Calculated properties

formula & symmetry & method & plasma energy ħω_p [eV] & square root of the mean-square Fermi velocity [×10⁵ m/s] & electrical resistivity times electron MFP [×10⁻¹⁶ Ω m²] & plasma frequency along the direction where it is lowest [eV] & maximum plasma frequency [eV] & resistivity–mean free path product along the best axis [×10⁻¹⁶ Ω m²] \\
\hline
Y2IrAl4Ge2 & I4/mmm & r²SCAN & 3.18 & 5.85 & 29.4 & 1.85 & 3.66 & 22.1 \\